First-principles data

## tetragonal RbNaCa2AsSb (P4mm)
HISS+SOC results
calculated band gap E_g: 1.61 eV

## tetragonal TiNbMoZn (P4mm)
HSE06 hybrid DFT results
calculated band gap E_g: 0.00 eV

## Ca3STe2 (I4/mmm), on the lattice of Sr3STe2
HSE06 hybrid DFT results
calculated band gap E_g: 2.85 eV

## triclinic H2SeCl (P1), at 2 GPa
r2SCAN0 results
calculated band gap E_g: 4.45 eV

## Ti3Si4C7 (R3m), +1% biaxial strain in the (10-10) plane
DD-r2SCANH results
calculated band gap E_g: 1.34 eV

## trigonal TaNbSi2C4 (P3m1)
HSE12s results
calculated band gap E_g: 0.00 eV

## Al3BN4 (P-43m), at 6 GPa
RS-DDH results
calculated band gap E_g: 5.19 eV

## rhombohedral In2Al2As3Sb (R3m)
HISS results
calculated band gap E_g: 0.67 eV

## monoclinic CdAlSiN3 (P21), +3% biaxial strain in the (100) plane
HSEsol results
calculated band gap E_g: 3.19 eV

## trigonal Ga2AlAsSb2 (P3m1), +0.75% uniaxial strain along [0001]
r2SCAN meta-GGA results
calculated band gap E_g: 0.00 eV

## LT-TiPtGe
DFT-LDA results
calculated band gap E_g: 0.88 eV

## Fr2NaGaCl5F (I4mm)
HSE06 hybrid DFT results
calculated band gap E_g: 4.46 eV

## trigonal Ga3PBi2 (P3m1)
HSE06 hybrid DFT results
calculated band gap E_g: 0.00 eV

## rhombohedral Cu4Ni2Sn3Sb3 (R32), +1% biaxial strain in the (11-20) plane
HSE06 hybrid DFT results
calculated band gap E_g: 0.00 eV

## rhombohedral InAlN2 (R-3m), +1.6% biaxial strain in the (11-20) plane, other dimensions held
HSE06 hybrid DFT results
calculated band gap E_g: 2.77 eV
lab value: Al0.5In0.5N (alloy, wurtzite, P63mc): optical gap 2.56 eV (film, sputtered on sapphire, degenerate n-type 10^20-10^21 cm-3, Burstein-Moss shifted)

## rhombohedral Mg3Zn2Se5 (R-3m)
r2SCANh results
calculated band gap E_g: 1.62 eV